Simulation summary

## BaBr2 (P31m), neutral H interstitial, 27-atom cell, Br-rich
PET-OMat-S (machine-learned potential) results
formation energy: 2.1 eV

## NbMo2ReS8 (Imm2), neutral Nb interstitial, 24-atom cell, from the pure elements
HSE06+D3(BJ) results
remark: doubtful: it includes the strain energy of another functional's geometry
formation energy: -0.2 eV

## Mo$_4$S$_7$Te (P3m1), neutral S vacancy (site 3 of 7), relative to the pure elements, supercell of 36 atoms
HSE06+D3(BJ) results
remark: doubtful: it includes the strain energy of another functional's geometry
formation energy: 4.0 eV

## Zn$_4$HgS$_3$Se$_2$ (Imm2), neutral Zn vacancy (site 4 of 4), relative to the pure elements, supercell of 30 atoms
DFT-PBEsol results
formation energy: 3.6 eV

## InGa6Sb7 (P1), neutral Ga vacancy (site 3 of 6), 28-atom cell, from the pure elements
PET-OMat-S (machine-learned potential) results
formation energy: 1.9 eV

## hafnium chromium aluminum carbide HfCrAlC (P$\bar{6}$m2), neutral native Al interstitial, relative to the pure elements, supercell of 32 atoms
PET-OMat-S (machine-learned potential) results
formation energy: 1.5 eV

## vanadium germanide V$_{10}$Ge$_7$ (P$\bar{3}$1m), neutral native Ge interstitial, V-rich case, periodic cell with 34 atoms
r²SCAN+SOC results
formation energy: 2.0 eV

## Sc-Au-Ag-Ga compound Sc$_4$Au$_2$AgGa (R$\bar{3}$m), neutral Ga-on-Ag antisite defect, relative to the pure elements, supercell of 32 atoms
hybrid DFT (HSE06) results
remark: doubtful: it includes the strain energy of another functional's geometry
formation energy: -0.7 eV

## V-W compound V$_2$W (Fd$\bar{3}$m), neutral vanadium-on-W antisite defect, W-rich case, periodic cell with 24 atoms
DFT (LDA) results
remark: doubtful: it includes the strain energy of another functional's geometry
formation energy: 0.4 eV

## barium copper silicide Ba$_3$Cu$_2$Si$_4$ (C2/m), neutral native Si interstitial, relative to the pure elements, supercell of 27 atoms
DFT-PBEsol results
formation energy: 0.7 eV

## lanthanum gold zinc silicide La$_2$AuZnSi$_2$ (P$\bar{6}$m2), neutral Si vacancy (next to 3 Zn), relative to the pure elements, supercell of 24 atoms
MACE-MPA-0 (machine-learned potential) results
formation energy: 2.3 eV

## Rh-Ag-In compound RhAg$_2$In (P4/mmm), neutral Ag vacancy, relative to the pure elements, supercell of 32 atoms
DFT-PBEsol results
formation energy: 0.9 eV

## MgZn3O4 (I4/mmm), neutral O vacancy (next to 2 Mg and 4 Zn), 40-atom cell, from the pure elements
hybrid DFT (HSE06) results
remark: doubtful: it includes the strain energy of another functional's geometry
formation energy: 5.1 eV

## barium platinum iridium germanide BaPtIrGe$_2$ (I$\bar{4}$m2), neutral Ba vacancy, relative to the pure elements, supercell of 25 atoms
SevenNet-l3i5 (machine-learned potential) results
remark: doubtful: it relaxed to a cell whose proportions differ from the given one's by over 8%
formation energy: 2.6 eV

## Ti6Cr2C3N5 (P1), neutral Ti vacancy (site 1 of 6), 32-atom cell, from the pure elements
vdW-DF2 results
remark: doubtful: it includes the strain energy of another functional's geometry
formation energy: 4.4 eV

## Pt$_5$SSe$_8$Te (P3m1), neutral Pt vacancy (site 5 of 5), relative to the pure elements, supercell of 45 atoms
r²SCAN+D3(BJ) results
formation energy: 2.6 eV

## Ga$_2$In$_2$SSe$_3$ (P3m1), neutral native S interstitial, relative to the pure elements, supercell of 48 atoms
r²SCAN+D3(BJ) results
formation energy: 1.3 eV

## Mg-La-Zn compound Mg$_2$LaZn$_4$ (I4/mmm), neutral native La interstitial, relative to the pure elements, supercell of 28 atoms
PET-OMAD-S (machine-learned potential) results
formation energy: 4.5 eV

## yttrium silver sulfide YAgS$_2$ (Pnma), neutral Y vacancy, relative to the pure elements, supercell of 32 atoms
DFT-PBEsol results
formation energy: 7.7 eV

## LiScTi2O6 (R3), neutral Li-on-Sc antisite, 40-atom cell, from the pure elements
DFT (r2SCAN) results
remark: doubtful
formation energy: 8.7 eV

## Ba$_4$GeTeI$_2$ (P2/m), neutral Ba vacancy (next to 2 Ge, 3 I and 1 Te), relative to the pure elements, supercell of 32 atoms
DFT (r2SCAN) results
formation energy: 2.9 eV

## Zn4STe3 (R3m), neutral S vacancy, 32-atom cell, from the pure elements
PET-MAD-S 1.6 (machine-learned potential) results
formation energy: 3.5 eV

## Al$_5$GaP$_3$As$_3$ (Pm), neutral Ga-on-As antisite defect (site 3 of 3), relative to the pure elements, supercell of 24 atoms
DFT-PBEsol results
remark: doubtful
formation energy: 2.8 eV

## La2AuAl7 (P4mm), neutral Au vacancy, 40-atom cell, from the pure elements
r²SCAN+SOC results
formation energy: 2.7 eV

## Rb2Mn3Se4 (Ibam), neutral Mn vacancy (site 1 of 2), 36-atom cell, from the pure elements
r²SCAN+rVV10 results
remark: not the ground state; doubtful: it includes the strain energy of another functional's geometry
formation energy: 2.5 eV

## Ga$_2$NP (Cm), neutral Ga vacancy (site 1 of 4), relative to the pure elements, supercell of 32 atoms
SCAN+rVV10 results
remark: doubtful: it includes the strain energy of another functional's geometry
formation energy: 2.8 eV

## zirconium lead telluride Zr$_5$Pb$_3$Te (P6$_3$/mcm), neutral Zr vacancy (7-fold site), relative to the pure elements, supercell of 36 atoms
rev-vdW-DF2 results
remark: doubtful: it includes the strain energy of another functional's geometry
formation energy: 1.0 eV

## SiSn (P3m1), neutral Sn vacancy (site 4 of 4), Sn-rich case, periodic cell with 32 atoms
r²SCAN+D3(BJ)+SOC results
remark: doubtful: it includes the strain energy of another functional's geometry
formation energy: 3.3 eV

## magnesium cadmium zinc telluride MgCdZn$_8$Te$_{10}$ (P1), neutral Te vacancy (site 9 of 10), relative to the pure elements, supercell of 40 atoms
WC results
remark: doubtful: it includes the strain energy of another functional's geometry
formation energy: 3.7 eV

## Sr-Pd-Zn compound Sr$_2$Pd$_2$Zn$_3$ (C2/m), neutral B interstitial, relative to the pure elements, supercell of 28 atoms
hybrid DFT (HSE06) results
remark: doubtful: it includes the strain energy of another functional's geometry
formation energy: 1.9 eV

## lanthanum yttrium arsenide LaY$_3$As$_4$ (Cmmm), neutral native As interstitial, relative to the pure elements, supercell of 48 atoms
DFT-PBEsol results
formation energy: 2.6 eV

## lead metastannate (C2/c), neutral Sn vacancy (site 1 of 2), relative to the pure elements, supercell of 40 atoms
MACE-MPA-0 (machine-learned potential) results
formation energy: 5.5 eV